{"formula": "Cu3P2O8", "sg": "R3", "case": "Sb substituting for P (site 2 of 2), 1 in 4", "xc": "hybrid DFT (HSE06)", "remark": "not the ground state; doubtful: it includes the strain energy of another functional's geometry", "ΔE_sub [eV]": 4.49}